Simulation summary

CaVAs2O8 in C2/m, (100) surface, 8.0 Å film / HSEsol / calculated band gap: 1.83 eV
Sc₂PtSn in P2₁/m / PET-MAD-S 1.6 (machine-learned potential) / shear modulus (Hill average): 41.18 GPa / Young's modulus (Hill average): 107.1 GPa / Poisson's ratio (Hill average): 0.301 / longitudinal speed of sound in a polycrystal: 4.233 km/s / transverse speed of sound in a polycrystal: 2.259 km/s / elastic Debye temperature: 273.3 K
(110) CuAsTe₃ surface in Cmc2₁, d_slab = 12.4 Å / HISS / calculated band gap: 0.68 eV
(101̄0) CaCu₂Si surface in R3̄m, d_slab = 5.9 Å / HSE06 / density of states within about 0.2 eV of the Fermi level: 0.245 states/eV per atom
Ag₂CuSnSe₄ in I4̄, iron replacing copper, 1 out of 4 / r²SCAN / lattice constant a: 5.988 Å / lattice constant c: 11.48 Å / mean distance from the doped site to its 4 nearest neighbours: 2.407 Å / change in volume per atom: 0.962 %
(112̄0) RbScS₂ surface in R3̄m, d_slab = 5.7 Å / r²SCAN / surface energy: 0.64 J/m2
pyrite-type PdF₂, antimony replacing palladium, 1 out of 8 / r²SCAN / lattice constant a: 5.547 Å / mean distance from the doped site to its 6 nearest neighbours: 2.191 Å / change in volume per atom: 11.60 %
(112̄0) ZrTiAs₂ surface in R3m, d_slab = 5.5 Å / PBEsol+DMFT / largest lasting moment of a d shell in the paramagnet: 0.170 μB / largest instantaneous moment of a d shell: 1.615 μB / mass enhancement of the quasiparticles: 1.111
Ba₃Mg₄Au₄ in Immm, neutral boron interstitial defect, 33 atoms/cell / r²SCAN / density of states within about 0.4 eV of the Fermi level: 0.537 states/eV per atom
monoclinic GeO₂ in P2₁/c / LDA / calculated smallest direct gap: 2.251 eV; vs measured: GeO2 (rutile, P42/mnm): band gap 4.68 eV
In₃GaN₂As₂ in Cm, neutral indium vacancy (next to 1 N), 48-atom supercell, referenced to the pure elements / optB88-vdW (remark: doubtful: it includes the strain energy of another functional's geometry) / formation energy: 1.55 eV
γ-PdCl₂ in P2₁/c, free-standing 2D crystal, layer number N = 1 / HSE06 / electron affinity: 5.22 eV
(100) GaAl₄As₃Sb₂ surface in I4̄m2, d_slab = 8.3 Å / HISS / electron affinity: 3.95 eV
YAl₂InN₄ in C2/m / LDA / formation energy: -1.21 eV/atom
Nb2W2S7Se in P3m1, Sb substituting for S (site 7 of 7), 4.76% Sb / GFN1-xTB (tight binding) (remark: doubtful: it relaxed to a cell whose proportions differ from the given one's by over 8%) / density of states within about 0.4 eV of the Fermi level: 0.631 states/eV per atom
(112̄0) In₂Ga₃PSb₄ surface in R3m, d_slab = 6.5 Å / HSE12s+SOC / ionization energy: 5.10 eV